O dangling bond (backed by one Si) with F in place of the O near the interface of SiO2 on Si0.5Ge0.5(001) strained to Si, within non-crystalline SiO<sub>2</sub>, 5.5 Å from interface no. 1 by HISS (remark: one site in one model; not checked against measurements) -> passivation reaction energy (negative if exothermic) exchanging atoms with F2 molecules and O2 molecules (Fermi level at mid-gap of Si0.5Ge0.5) -2.98 eV